First-principles data

We ran SevenNet-l3i5 (machine-learned potential) on Pd3InC (Pm-3m) and found that its E_f is 0.02 eV per atom.

We ran r²SCAN+D3(BJ) on tetragonal MgCdSi2As4 (I-4) (remark: doubtful: it includes the strain energy of another functional's geometry) and found that its E_f is -0.30 eV per atom.